First-principles data

Crystal & Space group & Case & Method & Remark & Result & measured \\
\hline
InCd$_{2}$NaSe$_{3}$S & Cm, no. 8 & lattice parameters set to NaCd$_{2}$GaSe$_{3}$S values & r2SCAN & - & mean distance to the closest neighbouring atom 2.526 angstrom; average distance from the In site to its 4 nearest neighbors 2.525 angstrom & - \\
ScCo2Sn & Fm-3m & at 10 GPa & PBEsol & - & net magnetization 0.25 μ_B/atom & ScCo2Sn (Fm-3m) at ambient pressure: saturation moment per atom 0.255 μB (at 4.2 or 5 K) \\
ordered HgS$_{0.25}$Se$_{0.25}$Te$_{0.5}$ & I-42m, no. 121 & - & PBEsol & - & arithmetic mean of the Voigt and Reuss shear moduli 13.07 GPa; VRH Young's modulus 35.94 GPa; elastic modulus C$_{11}$ 58.62 GPa; elastic modulus C$_{12}$ 42.92 GPa; elastic modulus C$_{13}$ 42.34 GPa; elastic modulus C$_{33}$ 58.04 GPa & - \\
Sc$_{2}$HgSeTe$_{3}$ & P1, no. 1 & - & PBEsol & - & cell volume per atom 33.2 Å³ per atom & - \\
Ga2Al3P2N3 & R3m & - & PET-MAD-S 1.6 (machine-learned potential) & - & softest optical mode frequency at q = 0 (negative if unstable) 68.95 1/cm & - \\
CoAlGe & P4/nmm & - & HSE06 & - & formation enthalpy -0.27 eV atom⁻¹ & - \\
HfTlS$_{2}$Cl & P2$_{1}$/m, no. 11 & uniaxial strain ∥ [010]: +3% & PBEsol & doubtful & relative permittivity ε$_{r}$ (electronic contribution, averaged over directions) 6.938; directionally averaged long-wavelength refractive index 2.634 & - \\
Ir$_{3}$LaGe$_{2}$ & P6/mmm, no. 191 & - & r2SCAN+rVV10 & - & near-Fermi-level density of states (DOS, window half-width ≈ 0.2 eV) 0.327 states/eV per atom & - \\
Ta2CrMn3 & R-3m & - & PBEsol & - & near-Fermi-level density of states (DOS, window half-width ≈ 0.4 eV) 1.248 states/eV per atom; spin polarisation of the electronic states near the Fermi level 8.41 %; arithmetic mean of the Voigt and Reuss shear moduli 91.20 GPa; VRH Young's modulus 243.8 GPa; elastic modulus C$_{11}$ 379.0 GPa; elastic modulus C$_{12}$ 182.3 GPa & - \\
CuAu-ordered copper aluminum diselenide & - & +1.6% [110] uniaxial strain, lateral dimensions fixed & PET-MAD-S 1.6+D3(BJ) (machine-learned potential) & - & strain energy per atom 1.346 meV atom⁻¹; stress along the uniaxial loading direction (positive for tension) 1.192 GPa & - \\
Zr$_{3}$GeO$_{8}$ & I-42m, no. 121 & ε$_{biax}$ = +1% in the (110) plane & PBEsol & - & softest optical mode frequency at q = 0 (negative if unstable) 124.2 1/cm; relative permittivity ε$_{r}$ (electronic contribution, averaged over directions) 5.253; directionally averaged long-wavelength refractive index 2.292 & - \\
BaSbAsO6 & P312 & at 4 GPa & r2SCAN & - & cell volume per atom 14.2 Å³ per atom & - \\
InSe & Cm & - & vdW-DF-C09 & - & cell volume per atom 29.4 Å³ per atom & - \\
LuSbI6 & C2 & - & HSE06+D3(BJ) & - & softest optical mode frequency at q = 0 (negative if unstable) 38.62 1/cm & - \\
C15 Cr$_{2}$Ti & - & - & AM05 & - & near-Fermi-level density of states (DOS, window half-width ≈ 0.2 eV) 0.543 states/eV per atom & - \\
GaPt$_{2}$Sc$_{3}$ & P4/mmm, no. 123 & - & PBEsol & without LO-TO splitting & highest Γ-point phonon frequency 287 1/cm & - \\
CaCsBN$_{2}$ & I-4m2, no. 119 & - & MS2 & doubtful: it includes the strain energy of another functional's geometry & formation enthalpy -0.42 eV atom⁻¹ & - \\
ordered Sc$_{0.5}$Al$_{0.5}$N & Pmc2$_{1}$, no. 26 & - & HSE06 & - & calculated energy gap 2.90 eV & - \\
AuSrGe$_{3}$ & I4mm, no. 107 & - & optB88-vdW & - & cell volume per atom 22.8 Å³ per atom & - \\
In4NP2Sb & P-4m2 & - & LDA & - & formation enthalpy -0.04 eV atom⁻¹ & - \\
SnAlSrH & P3m1, no. 156 & - & r2SCAN & - & calculated smallest direct gap 1.491 eV & - \\
Al2NP & P3m1 & - & r2SCAN & - & formation enthalpy -0.84 eV atom⁻¹ & - \\
Rb2LaBiTe2S2 & P2/m & - & PBEsol & - & S-wave velocity of the polycrystalline material 1.876 km/s; Debye temperature from elastic wave velocities 190.8 K & - \\
ZnZr$_{2}$ & I4/mmm, no. 139 & - & PET-OMAD-S (machine-learned potential) & - & cell volume per atom 19.7 Å³ per atom & - \\
orthorhombic magnesium silicon nitride & Pna2$_{1}$, no. 33 & - & PBEsol & - & cell volume per atom 10.7 Å³ per atom & - \\
RuPt2Al4 & R-3m & - & HSE06 & - & calculated energy gap 0.00 eV & - \\
ordered In$_{0.5}$Al$_{0.25}$Ga$_{0.25}$S & C2, no. 5 & - & PBEsol & without LO-TO splitting & highest Γ-point phonon frequency 455 1/cm & - \\
Cu$_{2}$AuPd$_{2}$ & C2/m, no. 12 & - & r2SCAN & - & formation enthalpy -0.12 eV atom⁻¹ & - \\
Cd$_{2}$SiTe$_{4}$ & I-42m, no. 121 & - & r2SCAN+D4 & - & directionally averaged hole effective mass (harmonic mean) 0.516 m_e & - \\
ordered CuIn$_{0.5}$Ga$_{0.5}$Te$_{2}$ & I-42m, no. 121 & ε$_{biax}$ = +0.5% in the (001) plane & N12 & - & strain energy per atom 0.201 meV atom⁻¹; average in-plane normal stress (+ tensile, − compressive) 0.310 GPa & - \\
SrSi2 & P63/mmc & - & HISS & - & near-Fermi-level density of states (DOS, window half-width ≈ 0.2 eV) 0.220 states/eV per atom & - \\
Sc3Ru2Au & Cmmm & - & r2SCAN+rVV10 & - & formation enthalpy -0.75 eV atom⁻¹ & - \\